Simulation summary

With HSE06, we obtain for a Mg substitutional on Hf paired with a S substitutional on O (MgHf–SO) in m-HfO2 (ground-state configuration in each charge state) (remark: not checked against measurements) a lowest principal value of the elastic dipole tensor for q = +2, E_F = E_VBM (positive = expansive) of 5.8 eV, an elastic dipole P_mid (intermediate eigenvalue, positive for outward expansion of the crystal), charge +2, E_F = VBM of 13.7 eV and a P_max(q = +2, E_F = E_VBM), largest eigenvalue of the elastic dipole tensor (positive = expansion) of 14.4 eV. With RPBE//rev-vdW-DF2, we obtain for H elimination from the amidinate complex Ir(Me-amd)(CO)2* to Ir(CH3NC(CH3)NCH2)(CO)2* + H* on the Al-covered (11.2 per nm²) (111) face of iridium (1.61 nm² cell, Me-amd: N,N'-dimethylacetamidinate) (remark: the barrier may be far too high, as the path may not begin at the reactant's lowest pose; the search may have missed a lower arrangement of the layer; only an estimate, as no saddle converged; it binds differently on the clean surface) a TS energy shift, covered minus clean surface, gas-referenced of -0.40 eV. With PBEsol, we obtain for a kink in the step along [1-11] on the (110) surface of Ta (Im-3m) (vicinal model: unreconstructed (15 10 -3), interkink distance = 10.4 Å, terrace width = 9.1 Å, Ta site average for coordination 12 within 3.41 Å) a z − z_bulk (z along the outward normal of the vicinal surface) of 0.05 Å, an average bond length change relative to bulk of -0.2 % and an occupied d-band center relative to the Fermi level of -1.68 eV. Calculations on a Zn atom (bonded to 4 O; 3.51 Å from the defect) at an O vacancy (charge +2; the missing O was bonded to 4 Zn; nearest metals Zn at 1.9 Å, Zn at 2.0 Å, Zn at 2.1 Å, Zn at 2.9 Å and Zn at 3.3 Å) in amorphous In-Zn mixed oxide with a molar In-to-Zn ratio of 1:5 with r2SCAN (remark: not checked against measurements; a learned potential made the glass; without the cell's charged background, about 0.2 eV higher per unit of positive charge; with the core hole its sign may differ) yield an initial-state Zn 1s core-level binding energy shift relative to the Zn average in the defect-free film of 0.33 eV and a Zn 1s binding energy shift in the initial-state approximation, relative to the same atom without the defect of -0.18 eV. With RPBE on rescaled r2SCAN geometries, we obtain for P trapped at a vacancy of Ti in TiAl3 (I4/mmm) (P next to 3 Ti and 9 Al, one Al atom moved from its own site to a site of Ti) (remark: not checked against measurements) an interstitial P–vacancy binding energy without zero-point correction (positive = attractive) of 2.15 eV and a trapping energy of interstitial phosphorus at the vacancy (positive if trapping is favourable, including r2SCAN zero-point energy) of 2.16 eV. With HSE06, we obtain for N on the Si site near the interface of SiO2 on Si(001) (depth 1.5 Å in Si (interface 2), 2 O + 2 Si coordination) (remark: one site in one model) a spin-only total magnetic moment of the supercell, charge state -2 of 1 Bohr magnetons, a minimum bond length at the N atom (N–Si bond), charge state -2 of 1.636 Å, a q_IAO(N), charge state -2 of -1.08 e and a maximum Hirshfeld spin moment on a single atom (Si), charge state -2 of 0.45 Bohr magnetons. With r2SCAN+rVV10//rev-vdW-DF2, we obtain for SiHCl2 adsorbed on the silicon-terminated (112) face of tetragonal WSi2 already covered with 6.4 bromine atoms per square nanometer (lateral cell area: 1.24 nm²) (remark: the same calculation in rev-vdW-DF2 missed its lab check on clean surfaces; the surface itself rearranges; the layer rearranges into a higher form than its reference, and a lower one may exist; the layer has a lower arrangement that the search missed) a formation energy relative to HCl(g), SiH4(g) and H2(g) of -1.62 eV. With r2SCAN, we obtain for Be migration by the interstitial mechanism in Ti3SiC2 (P63/mmc) a QTAIM charge of Be in the ground-state configuration of 1.10 e, a m_Be, lowest-energy state of 0 Bohr magnetons, a defect-induced volume change upon relaxation, lowest-energy state of 4.1 Å^3, a nearest beryllium-silicon separation in the lowest-energy state of 2.12 Å and a nearest beryllium-titanium separation in the lowest-energy state of 2.64 Å. With one-shot HSE06 on r2SCAN+rVV10 orbitals and geometries, we obtain for a free-standing (001) film of 6 cation layers cut from polar orthorhombic (Pca21) ZrO2 (polar axis c, 1×2 cell, with 2 × (OH⁻ added on the positive face and H⁺ added on the negative face), doped with 1 La for Zr and 1 interstitial H per 53 Å² cell, dopants in the outermost cation layer at the polarization's positive face) (remark: not checked against measurements; sensitive to the arrangement of H; the k-mesh can miss a band edge) an ionization potential of the positively poled surface of 7.09 eV, a VBM depth below the vacuum level of the negative polar face of 6.46 eV, an EA (positive polar face) of 1.93 eV, an electron affinity (EA) on the face with negative polarisation charge of 1.30 eV and a calculated E_gap (counting any surface states) of 5.16 eV. Calculations on Ca on Zr's site next to Ge on Zr's site in monoclinic ZrO2 (P21/c) (in its lowest form at each charge) with DD-r2SCAN (remark: not checked against measurements) yield a defect relaxation volume in charge state -2 at E_F = E_VBM of 6.5 Å^3, a relaxation volume ΔV_rel of the -2 charge state, Fermi energy at the conduction band edge of 5.9 Å^3, a rate of change of the formation energy with equibiaxial tensile strain in (001), charge -2, Fermi level at the top of the valence band of -14 meV/% and a first derivative of the defect formation energy with respect to tensile strain, [100] uniaxial stress, q = -2, Fermi level pinned at the top of the valence band of -119 meV/%. With LAK on r2SCAN geometries, we obtain for an O atom (bonded to 3 In and 1 Ga; 3.11 Å from the defect) at an O vacancy (charge +2; the missing O was bonded to 2 In and 1 Ga; nearest metals Ga at 2.0 Å, In at 2.2 Å, In at 2.5 Å, Ga at 3.3 Å and Zn at 3.6 Å) in amorphous phase of In-Ga-Zn-O with 2:1:2 cation stoichiometry (remark: such values missed their lab check; a learned potential made the glass; includes a lasting rearrangement of the glass) a nuclear quadrupole coupling constant C_Q of ¹⁷O of 2.06 MHz. With PBEsol ΔSCF on r2SCAN+rVV10 geometries, we obtain for an O atom (in OH; bonded to H, and to 3 W of the surface) of the adsorbed product of the step H2O → OH* + H* (H2O dissociates at a bond to H) on uncovered (110) face of tungsten (adsorbed at a surface density of 0.88 × 10¹⁴ per cm²) (remark: its lab check passed, but had no case like this; the product may have lower forms) an E_B(O 1s) (E_F = 0, calibrated to one experimental line) of 532.79 eV. Calculations on SiH2Cl2(ads) → SiH2Cl(ads) + Cl(ads) on Si-terminated Mo3Si(110), CO-precovered at 3.0 nm⁻² (lateral cell area: 1.35 nm²) with RPBE//rev-vdW-DF2 yield an E_a of the reverse step, with the products adsorbed apart as the reference of 0.25 eV, a transition-state level on the energy profile, with the gas-phase reactant as zero of -0.27 eV and a TS energy shift, covered minus clean surface, gas-referenced of 0.15 eV. Calculations on a Zn atom (bonded to 4 O at 1.94 to 2.08 Å) in amorphous Ga-Zn oxide (Ga:Zn = 1:5) (defect-free, quenched sample 4) with r2SCAN with semicore states (remark: such values missed their lab check; a learned potential made the glass) yield a ⁶⁷Zn NQCC (C_Q) of 22.6 MHz. Calculations on the first transition state in the aqueous oxidation of the Si-H bond of Si(SiH3)F2-H (a cluster model of silicon) by H2O2 with HCl (3 further explicit waters, etchant at 1 mol/L, its parts already together, multistep oxidation; at this point: Si-O forms and H transfer) with ωB97M-V/SMD//B3LYP-D4 yield a WBI(Si–H_leaving) of 0.85, a charge of the central Si in Knizia's intrinsic atomic orbital scheme of 1.30 e, a net atomic charge of the leaving H from IAO population analysis of -0.20 e and a WBI of the forming Si–O bond of 0.37. Calculations on the reaction Al(Me-amd)(CH3)2* → Al(Me-amd)(CH3)* + CH3* on Al-terminated θ-CuAl2(001) (Me-amd: N,N'-dimethylacetamidinate) with r2SCAN+rVV10//rev-vdW-DF2 (remark: the same calculation in rev-vdW-DF2 missed its lab check; the barrier may be far too high, as the top wasn't joined to the reactant; no saddle, as the path falls straight to the products) yield an E_a along the proposed path (from the adsorbed reactant) of 0.39 eV and a maximum energy along the proposed reaction path, relative to the gas-phase reactant of -1.60 eV. Calculations on the pre-reactive complex for gas-phase ligand exchange between HfH2I2 and AlH3 to form HfH3I and AlH2I (spin multiplicity 1) with ωB97M-V//ωB97X-D3(BJ) (remark: not checked against measurements) yield a relative enthalpy at 298 K (vs. separated reactants) of -174.7 kJ/mol. With PBEsol, we obtain for a 6-atom Zn cluster on α-cristobalite SiO2(101) with 4.9 single silanols per nm² (unreacted with the surface) (remark: the same calculation in r2SCAN+rVV10 missed its lab check; the flat form isn't level) a relative energy of the upright or heaped isomer with respect to the flat-lying isomer of -0.29 eV. Calculations on Ga on Hf's site next to interstitial H in HfZrO4 (Pc) (polar orthorhombic phase, Hf and Zr in alternate (001) planes, charge -1, spin 1/2, about C1 symmetry, nucleus: H with 1 O at 1.02 Å, 1 Ga at 1.90 Å and 1 Hf at 2.56 Å, part of the defect, 1.9 Å from the atom with the most spin) with DD-PBE0 on HSE06 geometries (remark: this charge is never the stable one) yield a ¹H isotropic hyperfine coupling constant of 44.9 MHz, an electron–nuclear dipolar coupling A_dip of ¹H (A∥ = A_iso + 2A_dip) of 30.0 MHz and a Voronoi spin population of the atom of 0.230 electrons. With HSE06+D3(BJ), we obtain for a (V_O + 2H) defect near the interface of amorphous Al2O3 with a WSe2 monolayer (d_int = 1.7 Å (in a-Al2O3, from interface #1)) (remark: one site in one model) a spin-only total magnetic moment of the supercell, charge state +1 of 1 Bohr magnetons and a maximum Hirshfeld spin moment on a single atom (Al), charge state +1 of 0.31 Bohr magnetons. Calculations on the aqueous cleavage of the Si-O bond of Si(CH3)2(OH)-OSi(OH)3 (a cluster model of a low-k organosilicate) by HO2⁻ with its O-O bond intact (extra explicit waters: 3, etchant: 1 M, mechanism: associative) with PBE0-D3(BJ)/SMD//B3LYP-D4 (remark: this method missed its lab check) yield a Δ‡G at 25 °C (greatest increase from the reactants or any preceding local minimum) of 73.3 kJ/mol and a log10(k_Eyring/s⁻¹) per bond at 25 °C with 1 mol/L etchant of 0.0. With r2SCAN, we obtain for an Al substitutional on B paired with a C substitutional on B (AlB–CB) in hexagonal BN (at the measured lattice, charge 0, C1 symmetry, atom: the defect's C, with 3 N as neighbours) an ω_E (stiffest axis, all other atoms clamped) of 1165 cm^-1, an Einstein-oscillator wavenumber ν̃_E for one atom vibrating along its second-stiffest axis in an otherwise rigid lattice of 1088 cm^-1 and an Einstein wavenumber along the softest principal axis (all other atoms fixed) of 314 cm^-1. With r2SCAN+rVV10, we obtain for the reaction Si-O + HCl → Si-Cl + H-O of one molecule with one Si-O bond in borosilicate glass (BSG) with 4 B atoms per 15 Si atoms (Si30B8O72 cell) (cleavage of one 1.62 Å bond chosen for a low-lying transition state, between an attacked Si bonded to 4 O and a leaving O bonded to 1 B and 1 Si with a bond angle of 136°) (remark: this method missed its lab check on reaction energies; the glass is a bond-switching model) a product-state energy with the free molecule plus empty glass as the zero of energy (negative = more stable) of 0.05 eV. Calculations on gaseous Ir(OAc) (name: (acetato)iridium) with G0W0@ωB97X-D3(BJ)//ωB97X-D3(BJ) (remark: not checked against measurements; a ground state's spin is unsure) yield a binding energy of occupied level 19, counted from the highest, with levels of like energy grouped of 24.3 eV, a binding energy of occupied level 20, counted from the highest, with levels of like energy grouped of 30.2 eV and a binding energy of occupied level 21, counted from the highest, with levels of like energy grouped of 33.3 eV. With r2SCAN, we obtain for an O atom (bonded to 3 In and 1 Zn; 2.95 Å from the defect) at an O vacancy holding one H (charge +1; as H on metal; the missing O was bonded to 1 Ga and 3 Zn; nearest metals Ga at 1.8 Å, Zn at 2.1 Å, Zn at 2.4 Å, Zn at 2.5 Å and In at 3.2 Å) in amorphous phase of In-Ga-Zn-O with 3:2:1 cation stoichiometry (remark: such values missed their lab check; a learned potential made the glass; the sign means little, as η is near 1) a nuclear quadrupole coupling constant C_Q of ¹⁷O of 1.92 MHz and a η_Q of 0.90. Calculations on a C antisite on the Si site paired with a Cl substitutional on C (CSi–ClC) in 4H-SiC (P6_3mc) (4H polytype, charge +2, spin 1/2, on the hexagonal site of Si and the quasi-cubic site of C, about Cs symmetry, nucleus: Si with 4 C at 1.87 to 1.91 Å, 2.61 Å from the atom with the most spin, mean of 2 alike) with HSE06 (remark: the isotropic part lacks core polarization) yield a ²⁹Si A-tensor principal component of least magnitude of -51.9 MHz, a ²⁹Si A-tensor principal component of second-largest magnitude of -53.5 MHz and a ²⁹Si HF tensor principal value A_ii (largest in magnitude) of -63.1 MHz. Calculations on a N substitutional on O paired with a Ti substitutional on Mg (NO–TiMg) in MgO (spin-1/2 center with charge +2 and roughly C_2v symmetry) with DD-PBE0 on HSE06 geometries yield a total spin population on the Mg atoms of 0.05 electrons, a total spin population on the N atoms of 0.78 electrons, a total spin population on the O atoms of 0.19 electrons and a total spin population on the Ti atoms of -0.02 electrons. With HSE06 on r2SCAN geometries, we obtain for an H atom (neighbours Zn at 1.61 Å (which has 3 O), Zn at 2.21 Å (4 O), In at 2.34 Å (6 O); nearest O at 2.34 and 2.52 Å) at an O vacancy with one H 4.3 Å away (charge 0; as H on metal; the missing O was bonded to 2 In and 2 Zn; the metals nearest to the vacant site are Zn at 1.9 Å, In at 2.1 Å, Zn at 2.2 Å, Zn at 2.6 Å and Zn at 3.2 Å) in amorphous In-Ga-Zn oxide (In:Ga:Zn = 1:1:2) (remark: not checked against measurements; a learned potential made the glass; it may ionize in a larger cell; this form is never the stable one in HSE06) a ¹H Fermi contact hyperfine coupling of 25.3 MHz, a principal ¹H hyperfine coupling constant of least magnitude of 24.5 MHz, a ¹H hyperfine coupling tensor principal component (intermediate in magnitude) of 24.7 MHz and a ¹H hyperfine coupling tensor principal component (largest in magnitude) of 26.9 MHz. Calculations on one Zn atom on free-standing monolayer 1H-WSe2 with a vacancy of one W and three of its Se neighbours (cut from the upper face) with RPBE on r2SCAN+rVV10 geometries (remark: the same calculation in r2SCAN+rVV10 missed its lab check) yield a binding energy at the most stable site, relative to the free atom (positive = bound) of 0.87 eV, a saddle-point energy for passing through, measured from the free-atom limit of -0.55 eV, an energy relative to an adatom on the pristine sheet at its deepest site of -0.99 eV and an E_TS for penetration vs. adatom on the pristine sheet of -0.67 eV. With DD-PBE0 on HSE06 geometries, we obtain for Te on Si's site next to interstitial F in diamond cubic Si (Fd-3m) (charge 0, spin 1/2, about C3v symmetry, nucleus: Si with 4 Si at 2.35 to 2.36 Å, 3.68 Å from the atom with the most spin, mean of 6 alike) (remark: the cell is far too small for this state; sensitive to the k-mesh; the isotropic part lacks core polarization) a ²⁹Si isotropic hyperfine coupling constant of -12.3 MHz and a ²⁹Si anisotropic HFCC A_aniso (A∥ = A_iso + 2A_aniso) of -0.55 MHz. With PBEsol on HSE06 geometries, we obtain for a S substitutional on N paired with the Ga vacancy (SN–VGa) in GaN (q = -1, S = 1/2, approximately C1 symmetry) a total spin population on the Ga atoms of 0.01 electrons, a total spin population on the N atoms of 0.97 electrons and a total spin population on the S atoms of 0.01 electrons. Calculations on N on O's site in cubic Y2O3 (Ia-3) (net spin 1 μB at charge +4 and 2 μB at charge +3, in a metastable form at charge +3) with HISS (remark: it has rearranged away from the named sites; one charge is never the lowest (negative U); this method missed its lab check) yield an E(4+/3+) - E_VBM of 3.44 eV and an E_CBM - E(4+/3+) of 2.99 eV.